First-principles data

Formula, System, Method, Remark, Initial-state In 1s binding-energy shift (relative to its element's mean in the defect-free film) [eV], Initial-state In 1s binding-energy shift (relative to the same atom without the defect) [eV]
"a-InGaZnO4 (low density, 5.24 g/cc)", "In atom (bonded to 5 O; 3.97 Å from the defect) at interstitial H (charge -1; as H on metal; nearest metals Zn at 1.6 Å, Zn at 1.7 Å, Ga at 2.7 Å, Zn at 3.1 Å and In at 3.1 Å)", r²SCAN, "not checked against measurements; a learned potential made the glass; usually not the lowest form at this charge; without the cell's charged background, about 0.2 eV higher per unit of positive charge; with the core hole its sign may differ", 0.00, -0.03